Relaxed structures from a DFT study of interstitial O near the interface of amorphous HfO2 on amorphous InGa3Zn2O8

They can include metastable forms and reference structures, such as a clean host or a free molecule. Learned potentials proposed many of the starting structures, and made any amorphous part.

A periodic cell (Ga60Hf80In20O321Zn40, charge -1, net moment 1 μB), relaxed in HSE06:
521
Lattice="11 11 0 -11 11 0 0 0 25.96" pbc="T T T"
O -4.7 8.411 0
Ga 0.863 4.861 0.17
Ga 0.853 15.874 0.151
O 0.596 1.321 0.362
O 0.64 12.336 0.382
Ga -9.199 9.338 0.544
Ga 1.814 9.34 0.573
O -6.715 10.991 0.64
O 4.509 5.758 0.722
O 4.302 10.983 0.663
O 4.499 16.765 0.687
O 0.624 18.956 0.739
O 0.581 8.002 0.795
O -0.736 5.839 0.938
O -7.543 8.47 0.892
O 3.466 8.468 0.921
O -0.768 16.832 0.934
Zn -6.254 12.892 0.979
Zn 4.735 12.89 1.003
In -1.304 2.475 1.095
In -1.259 13.445 1.107
O -3.289 9.969 1.324
O 7.665 9.998 1.308
O 1.804 16.518 1.634
O 1.818 5.499 1.664
O -3.823 5.877 1.697
Zn -3.717 11.865 1.706
Zn 7.255 11.879 1.71
O -3.816 16.865 1.671
Zn -3.931 7.988 1.793
Zn 7.098 7.964 1.782
In 9.746 9.88 1.826
In -1.233 9.829 1.868
O -10.024 10.342 1.911
O 0.994 10.343 1.934
Zn 5.716 15.583 2.022
Ga -6.499 9.774 2.072
Ga 4.5 9.787 2.118
Ga -9.647 12.281 2.114
O -7.897 13.013 2.14
O -4.808 13.604 2.141
O 6.212 13.625 2.13
Zn -5.274 15.573 2.106
Ga 1.362 12.284 2.153
O 3.121 13.019 2.183
Ga 0.497 6.758 2.264
Ga 0.459 17.755 2.256
O -1.91 18.864 2.275
O 0.525 3.01 2.365
In 3.461 6.777 2.448
O -1.974 7.778 2.357
O 0.529 14.002 2.426
In 3.432 17.808 2.395
O -1.651 11.871 2.475
O 9.306 11.896 2.478
O -2.155 14.695 2.549
Ga -2.121 16.564 2.509
O -2.148 3.737 2.582
Zn 2.582 3.831 2.639
Ga -2.134 5.625 2.552
Zn 2.561 14.854 2.587
O -5.769 8.091 2.83
O 5.229 8.085 2.875
O -5.257 11.042 2.96
O 5.734 11.081 3.011
O 1.697 7.847 3.142
O 1.643 18.855 3.132
O 4.231 15.934 3.241
O 4.191 4.892 3.314
O -7.709 10.164 3.41
O -0.437 5.789 3.547
O 3.303 10.18 3.457
O -0.457 16.755 3.534
Zn -3.469 13.819 3.649
Ga -9.539 9.663 3.708
Ga 1.475 9.661 3.73
Zn -6.996 11.992 3.664
Zn 3.986 12.024 3.745
Zn 7.479 13.895 3.664
Ga 0.104 4.051 3.859
O -0.75 9.656 4.001
Ga 0.149 15.053 3.969
O -0.723 20.699 3.987
O 1.147 11.732 4.068
O -9.859 11.768 4.061
O -2.908 17.175 4.16
O -2.854 6.045 4.326
Ga -4.283 10.633 4.442
O 1.915 15.332 4.415
In -1.951 19.001 4.44
O 1.843 4.24 4.502
In -1.976 7.959 4.503
Ga 6.714 10.683 4.487
In -0.939 11.85 4.538
In 10.051 11.821 4.509
Ga -5.571 7.863 4.7
Ga 5.491 7.865 4.723
O -3.925 8.868 4.652
O 7.103 8.926 4.676
O 3.516 17.978 4.727
O 3.47 6.874 4.845
O -3.033 11.988 4.857
O -0.807 2.966 5.03
O 7.982 12.011 4.957
O -4.401 14.696 5.024
Ga 3.485 16.106 4.961
Ga 3.402 5.032 5.069
O 6.471 14.595 5.115
O -7.324 12.963 5.224
O -0.681 13.953 5.164
O 3.636 12.937 5.342
Ga -3.68 16.275 5.534
Ga -3.841 5.19 5.576
O 1.571 9.268 5.564
O 1.626 20.326 5.56
O -5.162 6.43 5.756
O 5.936 6.449 5.761
O -5.147 11.21 5.942
O 5.843 11.24 6.002
In -9.099 12.302 6.003
In 1.824 12.253 6.035
Ga 2.789 19.047 6.041
Ga 2.718 7.987 6.08
Zn -5.905 13.934 6.051
O -6.425 8.683 6.325
O 4.518 8.69 6.293
Zn 4.901 14.004 6.298
O -1.188 18.912 6.356
O -1.343 7.893 6.47
O -0.181 11.293 6.547
O -0.23 0.357 6.563
Zn 0.021 20.367 6.637
O 3.992 4.494 6.703
Zn -0.018 9.291 6.675
Ga -3.547 12.122 6.724
O 3.723 15.623 6.703
Ga -0.612 3.392 6.799
Ga 7.39 12.143 6.78
O 0.169 16.199 6.856
Ga -0.606 14.494 7.035
O -2.549 16.125 6.984
Ga -6.293 10.383 7.074
Ga 4.68 10.365 7.089
O 1.016 2.682 7.297
O -0.591 5.142 7.269
O -3.186 5.201 7.333
Ga -1.179 17.376 7.34
Zn 5.476 7.213 7.435
O -8.005 11.024 7.363
O 2.977 10.998 7.383
O -1.989 13.176 7.392
O 1.053 13.636 7.391
Zn -5.464 7.133 7.488
O -4.721 13.333 7.456
Zn 1.982 16.227 7.476
O -1.955 2.325 7.601
Ga -1.98 6.623 7.637
O 6.276 13.383 7.591
O 2.214 18.259 7.577
O 1.966 7.401 7.65
O -2.716 10.7 7.696
O 8.239 10.773 7.814
Zn 0.8 5.899 8.24
Ga -1.133 11.63 8.165
Ga 9.868 11.623 8.203
O -3.673 7.641 8.296
O 7.143 7.648 8.278
Ga 4.273 4.656 8.557
O 0.377 9.778 8.643
O -5.284 10.341 8.582
O 5.712 10.391 8.598
In -3.206 14.647 8.597
O 0.379 20.782 8.63
In -3.327 3.629 8.738
Ga 7.359 9.376 8.815
Ga -3.592 9.457 8.812
O 4.384 6.564 8.906
Ga 2.167 10.284 8.878
Ga -8.84 10.373 8.885
Zn 1.704 2.774 9.022
Zn 1.848 13.544 9.039
O -1.151 15.025 9.013
O -4.911 15.745 8.96
O -6.399 6.612 9.1
Zn -5.482 12.604 9.104
O -7.293 13.975 9.104
O -0.855 17.927 9.108
O -0.879 6.909 9.207
Zn 5.5 12.446 9.18
O 3.887 13.87 9.197
Ga 2.734 7.337 9.418
Ga 2.75 18.34 9.38
O 3.431 9.105 9.507
O -7.623 9.154 9.546
O 2.114 5.513 9.623
Ga 4.277 15.664 9.611
O 2.431 16.422 9.62
O -9.103 11.823 9.939
O -3.766 13.091 9.852
Ga -0.323 19.599 9.926
In 6.467 6.54 10.02
Ga -0.348 8.68 9.981
O 2.004 11.689 10.016
O 9.882 11.949 10.042
O -1.02 12.008 9.991
O 6.173 15.675 9.96
O 8.892 9.204 10.124
O -2.077 9.41 10.07
O 7.14 13.091 10.11
Ga -1.145 16.441 10.178
In -4.566 6.8 10.285
O -2.128 4.192 10.486
O 6.4 8.807 10.515
O -4.552 8.98 10.534
O 1.281 7.924 10.608
Ga 4.793 9.804 10.639
Ga -6.188 9.937 10.578
O -6.224 11.754 10.625
O 1.278 18.801 10.571
Ga -1.471 5.909 10.726
O 1.072 3.184 10.789
O 4.842 11.618 10.779
O 1.492 14.083 10.837
O -2.879 16.482 10.778
Ga 8.308 12.044 11.008
Ga -2.634 12.31 10.959
Zn 0.476 11.329 11.101
In -7.686 13.07 11.1
Zn -10.512 11.484 11.181
In 3.4 12.997 11.206
O -2.765 7.009 11.292
Ga 1.796 4.881 11.404
O 3.813 15.237 11.496
Ga 1.959 15.866 11.47
Zn 7.213 14.579 11.619
O -0.022 16.119 11.631
O 3.482 4.062 11.689
O -0.06 5.399 11.745
Ga -3.013 9.11 11.662
Ga 7.87 9.086 11.67
O 5.389 6.42 11.79
O 0.068 20.63 11.839
O -0.05 9.59 11.873
O -5.707 6.724 12.024
In -0.683 3.175 12.109
O -2.228 13.663 12.114
In -0.242 13.989 12.091
O 7.609 10.823 12.202
O -3.225 11.083 12.226
O 4.397 9.213 12.333
O -6.514 9.488 12.334
Zn -3.235 15.338 12.339
Ga 4.826 4.895 12.532
Ga 1.101 8.097 12.499
O 8.404 13.161 12.509
Ga 1.099 19.073 12.457
Ga 4.946 16.105 12.655
O 2.061 6.404 12.805
O 2.081 17.354 12.761
O 0.092 1.324 12.919
O -8.101 12.109 12.88
O 0.392 12.169 12.918
Zn 5.676 7.911 13.046
O 7.629 7.999 13.043
O 3.246 12.154 13.052
Zn -5.299 8.252 13.19
O -4.888 14.772 13.193
O 6.15 14.859 13.182
O -3.403 8.612 13.346
O 1.58 14.787 13.285
O 1.209 3.82 13.363
O -0.369 18.397 13.405
O -0.413 7.495 13.499
Zn -7.644 10.316 13.545
Zn 10.384 10.43 13.463
Zn -0.602 10.476 13.503
Zn 3.519 10.247 13.604
O -2.167 16.206 13.736
O -1.394 4.286 13.796
Hf 0.17 5.586 13.899
Hf 0.217 16.509 13.86
O 2.131 19.651 13.997
Hf 1.754 2.115 14.12
O 2.11 8.683 14.051
Hf 7.424 11.949 14.1
Hf -3.684 11.747 14.207
Hf 1.947 13.063 14.212
O -0.733 14.713 14.15
O 4.225 5.269 14.285
O 4.242 16.271 14.363
Zn -2.122 18.305 14.357
Zn -2.042 7.824 14.457
Hf 3.145 6.938 14.642
O 8.853 10.753 14.673
Hf 3.16 17.96 14.652
O -2.118 10.717 14.761
O -6.058 7.917 14.949
O 4.957 7.886 14.862
O -5.369 12.823 14.984
O 5.762 12.893 14.991
O 0.3 21.497 15.146
O 0.285 10.509 15.203
O 6.158 10.48 15.198
Hf -5.739 14.798 15.218
O 1.622 5.746 15.333
O -4.822 10.449 15.291
O -2.553 13.131 15.302
O 8.564 13.174 15.338
Hf 5.333 14.826 15.264
O 1.644 16.739 15.29
O -7.936 10.798 15.408
O 3.06 10.866 15.408
O -7.87 13.911 15.472
O 3.255 13.894 15.568
Hf -2.141 15.203 15.647
Hf -2.082 4.185 15.749
O -3.95 4.946 15.71
O -0.962 5.92 15.674
O -4.059 15.932 15.713
O -0.888 16.88 15.707
O 0.684 1.912 15.816
O 0.77 12.898 15.851
O -2.95 18.907 16.023
O -2.948 7.922 16.124
Hf 9.975 11.815 16.087
Hf -1.018 11.876 16.099
Hf 1.574 9.417 16.163
Hf 1.555 20.402 16.166
Hf 6.206 8.713 16.322
Hf -6.311 11.553 16.346
Hf 4.759 11.567 16.302
Hf -4.809 8.686 16.428
O 2.748 7.678 16.562
O 2.728 18.66 16.571
O 0.003 8.078 16.817
O 0.02 19.058 16.803
O -0.024 4 16.99
Hf 0.671 17.117 17.046
Hf 0.621 6.132 17.056
O 0.068 14.987 17.055
Hf 1.885 2.963 17.181
Hf 1.915 13.96 17.247
O -5.766 14.941 17.232
O 5.312 14.963 17.262
O -6.246 9.733 17.504
O 4.786 9.757 17.458
O -1.061 10.403 17.544
O 9.964 10.36 17.52
O -5.502 7.149 17.623
O 5.498 7.178 17.567
O -2.537 15.3 17.635
O -2.556 4.25 17.727
O -4.943 12.133 17.739
O 6.073 12.148 17.729
Hf -1.889 19.434 17.728
Hf -1.883 8.479 17.802
O -7.478 12.723 17.839
Hf -4.233 16.512 17.831
O -1.409 1.805 17.878
Hf -4.198 5.504 17.896
O 2.163 10.046 17.918
O -8.871 10.067 17.906
O 3.544 12.73 17.897
O -1.414 12.841 17.876
O 2.152 4.823 17.993
O -3.646 9.547 18.048
O 7.374 9.548 17.973
O 2.217 15.847 18.015
Hf -7.336 8.055 18.427
Hf 3.682 8.065 18.396
O 1.092 1.742 18.635
O -2.795 17.793 18.648
O -2.777 6.788 18.689
O 1.094 12.709 18.664
Hf -0.926 14.643 18.829
Hf -0.907 3.604 18.864
O -0.237 5.723 18.9
Hf -5.718 13.748 18.884
Hf 5.289 13.735 18.907
O -0.229 16.75 18.889
O 1.705 7.519 19.039
O 1.705 18.531 19.05
Hf 10.175 11.414 19.236
Hf -0.802 11.456 19.248
Hf 6.575 10.955 19.33
Hf -8.3 11.448 19.346
Hf -4.42 10.986 19.365
Hf 2.719 11.432 19.358
O -4.856 15.64 19.524
O 3.864 6.379 19.62
O -0.879 8.371 19.588
O 6.171 15.629 19.579
O -0.895 19.385 19.555
O 3.865 17.391 19.662
Hf 1.806 5.613 19.905
O 6.982 13.037 19.883
O -4.015 13.057 19.875
Hf 1.801 16.623 19.914
O -7.506 9.412 20.018
O 3.506 9.399 20.019
O -6.325 11.921 20.017
O 4.689 11.904 20.032
O 8.469 10.779 20.14
O -10.161 10.708 20.182
O 0.84 10.695 20.192
O -2.509 10.798 20.162
O -2.144 15.496 20.2
O 0.765 3.892 20.31
O -2.102 4.466 20.257
O 0.764 14.899 20.288
Hf -1.544 6.444 20.438
O -6.85 14.416 20.448
Hf -1.56 17.457 20.403
O -1.071 2.046 20.455
Hf 0.91 8.709 20.545
O -1.086 13.085 20.462
O 4.166 14.412 20.47
Hf 0.882 19.716 20.542
O -4.764 9.79 21.021
O 6.231 9.773 21
O -8.62 12.561 21.149
Hf 4.735 5.303 21.181
O 2.38 12.564 21.159
Hf 4.727 16.305 21.22
O 0.406 6.74 21.288
O -2.906 7.676 21.335
Hf -3.378 14.311 21.302
Hf 7.588 14.316 21.303
O 0.386 17.752 21.284
O -2.91 18.673 21.332
Hf 0.592 2.308 21.527
Hf 0.594 13.331 21.525
O 2.679 5.597 21.736
Hf 8.178 9.607 21.846
O 2.658 16.59 21.75
Hf 4.428 9.042 21.86
Hf -6.577 9.052 21.853
Hf -2.804 9.612 21.855
O -5.684 7.188 22.001
O 5.316 7.178 21.986
O -0.672 9.446 21.979
Hf -6.793 13.005 22.034
Hf 4.203 12.996 22.049
O -4.39 15.906 22.03
O -0.688 20.466 21.958
O -4.389 4.916 22.063
O 2.326 8.422 22.086
O 2.308 19.428 22.082
O -1.885 5.674 22.447
O -1.898 16.642 22.415
O -6.766 10.961 22.526
O 4.234 10.95 22.541
O -4.783 13.162 22.517
O 6.208 13.164 22.532
Hf -3.743 6.684 22.947
O -6.779 14.969 22.911
O 4.218 14.973 22.924
Hf -3.75 17.666 22.934
O -2.332 2.836 22.952
O -2.317 13.823 22.953
O 0.457 3.474 23.136
Hf 1.662 6.765 23.071
O 0.465 14.485 23.135
Hf 1.643 17.776 23.068
O 0.449 0.94 23.233
O 0.455 11.943 23.24
O -3.739 8.707 23.514
O 7.25 8.697 23.506
O -2.263 10.748 23.524
O 8.72 10.743 23.52
Hf -0.27 10.156 23.786
Hf -0.288 21.16 23.776
Hf -1.353 4.385 23.881
Hf -1.363 15.394 23.885
O 0.379 8.201 23.976
O -6.723 8.924 24
O 4.291 8.913 24.019
O -7.841 12.704 24.031
O 3.168 12.698 24.044
O 0.331 19.202 23.956
O 3.121 6.366 24.402
Hf -3.904 13.205 24.407
Hf 7.085 13.225 24.419
O 3.116 17.375 24.387
O 0.325 5.787 24.493
O -5.187 5.986 24.468
O 5.798 5.971 24.462
O 0.308 16.796 24.494
Hf 3.926 10.843 24.569
Hf -7.077 10.854 24.553
Hf 1.256 2.191 24.672
O -2.479 6.545 24.704
O -4.916 11.303 24.677
O 6.08 11.313 24.683
Hf 1.264 13.193 24.673
O -2.48 17.508 24.68
Hf 4.141 4.494 24.791
Hf 4.134 15.507 24.803
O -9.089 10.279 24.947
O 1.921 10.274 24.969
O -2.961 3.925 25.095
O -2.967 14.909 25.083
Hf -3.47 9.978 25.16
Hf 7.508 9.973 25.152
Hf -6.341 7.472 25.34
Hf -0.781 7.357 25.391
Hf 4.655 7.458 25.372
O -5.587 14.01 25.4
O 5.407 14.022 25.423
Hf -0.808 18.368 25.397
O -0.328 3.502 25.536
O 2.328 3.828 25.47
O -1.357 9.402 25.536
O -0.326 14.498 25.535
O 2.328 14.834 25.474
O -1.369 20.415 25.539
Zn -3.767 5.511 25.797
Zn -3.791 16.482 25.783
O -2.793 12.273 25.884
O 8.204 12.299 25.885
O 6.321 8.376 25.957
